Calculated properties

BaSn2Te3 [P-3m1], P3m1 order with 17% unlike pairs
functional: PET-OMAD-S (machine-learned potential)
volume per atom: 34.6 Å^3/atom